DFT results

## HfTiZr2O8 (hafnium titanium zirconium oxide) (space group I-42m)
LDA results
computed band-gap energy: 3.4 eV

## Mn3CoSi4 (manganese cobalt silicide) (space group R3), uniaxial strain ε = -2% along [0001]
GGA-PBE results
⟨ε⊥⟩: 0.477 %

## Pb2ZrTiO6 (space group R3m)
GGA-PBEsol results
ΔEf: -2.4 eV atom⁻¹

## SiGe7 (space group P-43m), -2% biaxial strain in the (110) plane
Tersoff (force field) results
remark: without LO-TO splitting
top zone-centre optical mode: 435 1/cm